First-principles data

ZrNbB2 (space group C2), N substituting for B (9-fold site), 1 in 14 | PET-OMat-S (machine-learned potential) | substitution energy: 1.3 eV